First-principles data

C15H11N3O6 (P-1) by r2SCAN+rVV10 → average QTAIM atomic volume of C 9.6 Å^3, average QTAIM atomic volume of H 4.7 Å^3, average QTAIM atomic volume of O 16.8 Å^3, average QTAIM atomic volume of N 11.5 Å^3
Ag1 Au2 Ge1 Se4 (I222) by r2SCAN+rVV10 → Ge 4p PDOS per atom integrated over occupied states 2.3, Se 4p PDOS per atom integrated over occupied states 4.5, occupied Se 4p band centre relative to EF -2.79 eV
H1 Ni2 (P-3m1) by r2SCAN meta-GGA → bare conduction-electron plasma energy Ep 4.66 eV, lowest bare plasma energy over all polarisations 4.11 eV, lowest plasmon frequency 20.27 eV, −ε′/ε″ (633 nm) 0.53, solar absorptance of an opaque sample 33 %, daylight transmission at 10 nm thickness 25 %
F8 Li2 Np1 (I4/mmm), 237Np Mössbauer spectroscopy by r2SCAN meta-GGA → Np isomer shift δ (vs. NpAl2) -59 mm/s